Calculated properties

intermediate of the gas-phase ligand exchange Ni(Me-amd)2 + SiH2Cl2 → Ni(Me-amd)Cl + SiH2ClN(C(CH3)(NCH3))(CH3), singlet, with both the old and the new bonds; Me-amd: N,N'-dimethylacetamidinate by ωB97X-D3(BJ) (remark: spin-contaminated) → unsigned net spin population on reactant 1's atoms 0.03